Simulation summary

compound; symmetry; system; method; remark; result
triclinic Mg16Cd7Sb2Te23; P1; (010)-oriented surface; r2SCAN; may be polar; surface energy 0.32 J/m2
AgNO3 phase II; -; -; G0W0@r2SCAN (with r2SCAN's spin-orbit coupling added); -; "calculated least direct gap by G0W0 with spin-orbit coupling 4.52 eV; calculated excess of the least direct gap over the band gap by G0W0 with spin-orbit coupling 0.00 eV"